rutile titanium(IV) oxide (space group P42/mnm), Hf substituting for Ti; r²SCAN (remark: this charge state isn't settled); QTAIM charge of the Hf atom with the defect in the +2 charge state 2.73 e
amorphous HfOF2, top Hf atom (originally bonded to 6 F) carrying 2 NH3, 1.39 nm² surface cell; r2SCAN+rVV10 (remark: a state may be metastable; one site of one small amorphous model); Bader charge of the Hf atom 2.81 e; combined Bader charge of the ligands 0.26 e; outward displacement of the Hf atom 0.11 Å; shortest surface bond of the Hf atom 2.06 Å; Nb(Hf–surface), remaining 5
zirconium(IV) silicate (space group I41/amd), Hf substituting for Si; r²SCAN (remark: this charge state isn't settled); QTAIM charge of the Hf atom with the defect in the +3 charge state 2.63 e; QTAIM charge of the Hf atom with the defect in the 0 charge state 2.55 e